At the r2SCAN+U level, ZnNiAl₄O₈ in R3m shows a maximum local spin magnetic moment μ_spin within a sphere of 1.68 Bohr magnetons.

According to r²SCAN, Zr₄Ni₃Ir in Pmm2 has a hyperbolic spectral bandwidth Δ(ħω) of 0.00 eV and a mean imaginary part of the interband dielectric function from 800 to 2500 nm of 46.

At the r2SCAN+rVV10 level, AuSnF₆ in P-1 shows a hole effective mass at 5° from [101] of 8.0 m₀, a hole effective mass at 16° from [10−1] of 14 m₀ and a hole effective mass at 13° from the normal to the ac plane of 41 m₀.

According to r²SCAN, CsTl₂ScF₆ in P2₁/c has a principal component of the electric field gradient at the scandium site of 1.31 ×10²¹ V/m², a Sc-site field-gradient asymmetry parameter of 0.64, a Sc quadrupolar coupling constant CQ (absolute value) of 6.97 MHz and a maximum scandium nuclear quadrupole resonance (NQR) frequency of 1.43 MHz.

At the r2SCAN+rVV10 level, Rb₂BaTlAs₂ in Pmc2₁ shows a minimum Tl–As interatomic distance of 2.82 Å, a minimum Ba–As interatomic distance of 3.32 Å and a minimum Rb–As interatomic distance of 3.43 Å.

At the r²SCAN level, TaBe12 in I4/mmm shows a stiffness coefficient c11 of 395 GPa, a stiffness coefficient c12 of -13.4 GPa, a stiffness coefficient c13 of 60.4 GPa, a stiffness coefficient c33 of 264 GPa, a stiffness coefficient c44 of 162 GPa and a stiffness coefficient c66 of 136 GPa.

At the r²SCAN level, TaAuZn in P4/nmm shows a K0 of 158 GPa.

At the r²SCAN level, Ba₂Mg₃H₁₀ in C2/m shows an effective electron mass in the b direction of 0.55 m₀, a me* at 9° from c of 0.58 m₀ and a mn* at 9° to the bc-plane normal of 1.3 m₀.

According to r2SCAN+rVV10 shifted to the HSE06 gap, CsMgSbTe3 in Cmc21 has a refractive index extrapolated to infinite wavelength of 3.19, an ε_inf of 10.2, an index of refraction n for 589 nm light of 4.18, a double refraction at long wavelengths of 0.501, a birefringence (λ = 589 nm) of 0.971 and a photon energy at which the direct absorption coefficient reaches 1 μm⁻¹ of 1.17 eV.

According to r²SCAN, iridium oxide (IrO₂) in Pa-3 has a μ_Ir of 0.28 Bohr magnetons and a μ_O of 0.12 Bohr magnetons.

According to r²SCAN, Pu3PtIn3Ge2 in P-62m has a Pu 6d orbital occupancy per atom of 2.3, a mean energy of the filled plutonium 6d states measured from the Fermi level of -3.16 eV, a Pu 5f orbital occupancy per atom of 5.4, a mean energy of the filled plutonium 5f states measured from the Fermi level of -1.02 eV, a Pt 5d orbital occupancy per atom of 8.9 and a mean energy of the filled platinum 5d states measured from the Fermi level of -3.77 eV.

According to r²SCAN, Na₃FeSe₃ in P2₁/c has an average Bader charge of Na of 0.86 e, an average Bader charge of Fe of 0.98 e and an average Bader charge of Se of -1.18 e.

According to HSE06, RbAg2MnCl6 in P-1 has a theoretical energy gap of 0.20 eV.

At the r²SCAN level, NaTl₂PuF₆ in C2/m shows a mean atomic volume of 18.0 Å^3/atom.

According to r2SCAN+U, CuCr2WO8 in Cmmm has an O 2p orbital occupancy per atom of 4.9 and a mean energy of the filled oxygen 2p states measured from the Fermi level of -3.91 eV.

At the r2SCAN+rVV10 level, NaCuThSe₃ in Cmcm shows an E(VB) − E(VB−1) of 0.00 eV.

At the r²SCAN level, WCo2B4 in Immm shows a ρ × λ (worst axis) of 24.1 ×10⁻¹⁶ Ω m².

According to r²SCAN, Ta3Nb2B6 in Cmmm has a reflectance at 450 nm of 46 %, a reflectance at 550 nm of 51 %, a reflectance at 633 nm of 55 % and a reflectance at 650 nm of 56 %.

At the r²SCAN level, Ti₄RhIr in P4/mmm (remark: metallic, and in good metals electrons carry most of the heat) shows an electronic thermal conductivity from the Wiedemann–Franz law at 300 K of 70 W/m·K, a K/μ of 1.84, a longitudinal wave speed cL of 5.98 km s⁻¹, a S-wave velocity VS of 3.36 km s⁻¹, a Debye-averaged speed of sound of 3.74 km s⁻¹, a θD of 449 K and a κL,min of 1.2 W/m·K.

At the r2SCAN+rVV10 level, Ca₃La₃YS₈ in R-3m shows a formation energy from the elements of -2.42 eV atom⁻¹.

According to HSE06, Co₆Ge₂Si in Amm2 has a theoretical energy gap of 0.00 eV.

According to r²SCAN, Pd₆ZnAl in P4/mmm has an imaginary part of the dielectric constant due to interband transitions at 3 eV of 11 and an imaginary part of the dielectric constant due to interband transitions at 5 eV of 5.6.

According to HSE06, SrAu(SeO₃)₂ in C2/c has a magnitude of the largest Au magnetic moment within atomic spheres of 0.51 Bohr magnetons and a magnitude of the largest O magnetic moment within atomic spheres of 0.11 Bohr magnetons.

At the r²SCAN level, Ru2MnSn in P4/mmm shows a mean atomic volume of 15.0 Å^3/atom.

According to r²SCAN, TlMgPuO₆ in P4₂nm has a valence-band separation Ev1 − Ev2 within the VBM spin channel of 0.00 eV.

According to r2SCAN+U, FeIn(AsO₄)₂ in I-4m2 has an electron effective mass in the ab plane of 23 m₀ and a conduction-band effective mass along c of 8.8 m₀.

At the r2SCAN+rVV10 level, Ba₈PdBi₅ in I-4 shows a formation energy from the elements of -1.06 eV atom⁻¹.

At the HSE06 level, KAu₂SbS₄ in I222 shows a theoretical energy gap of 1.69 eV.

At the r²SCAN level, ZrAl₂Si in I-4m2 shows a DOS(EF) of 0.21 per eV per atom.

According to r2SCAN+rVV10, Cs3Sb2I6Cl3 in P-3m1 has a mean energy of the filled iodine 5p states measured from the valence band edge of -1.78 eV, a Cl 3p orbital occupancy per atom of 5.6 and a mean energy of the filled chlorine 3p states measured from the valence band edge of -2.71 eV.

According to r2SCAN+U+rVV10, MgCoBr4 in C2/m has a hole mass along the b-axis of 0.46 m₀ and a hole effective mass along a of 3.4 m₀.

At the r2SCAN+U level, orthorhombic lithium hexafluoroferrate shows a conduction-band density-of-states effective mass of 30 m₀, an electron effective density of states (Nc) at 300 K of 4.2e+21 cm^-3, an energy distance to the next-lowest conduction band with the same spin orientation of 0.00 eV, a ΔE from CBM to opposite-spin CBM of 3.93 eV, an effective mass (holes) of 26 m₀ and a density-of-states mass md* for holes of 14 m₀.